Computed values

- 3C-SiC [#216], C-site vanadium, charge +1, 2 unpaired electrons, V relaxed off the site, like an interstitial beside a vacancy, no free-carrier scattering: r2SCAN + T-matrix and Boltzmann transport (remark: this method missed its lab check on dopants that give free carriers; the defect's scattering is probably a little low; leaves out scattering by the defect's spin or reorientation; may not be converged in the phonon mesh; rough, as it's largely extrapolated to long waves) lattice thermal conductivity (LTC) with 1 × 10^21 defects/cm^3 at T = 300 K 60.6 W m-1 K-1